Calculated properties

According to r2SCAN, AlAs (P42/mnm, No. 136) has a CBM effective mass of 0.31 m_e. Experiment gives AlAs (zinc blende, F-43m) an electron mass of 0.71 m_e (density-of-states).

According to r2SCAN, GeSi2S6 (C2/c, No. 15) has a CBM effective mass of 0.69 m_e.

According to r2SCAN, Zn2SnSiP4 (I-4, No. 82) has a CBM effective mass of 0.49 m_e.

At the r²SCAN+rVV10 level, Tl2PaCl6 (P21/c) shows a CBM effective mass of 29.00 m_e.